CsIn$_{3}$S$_{5}$ (space group P2$_{1}$/c) | r2SCAN+rVV10 | bulk modulus 18 GPa
Cu2BeSiS4 (space group I-42m) | r²SCAN | bulk modulus 94 GPa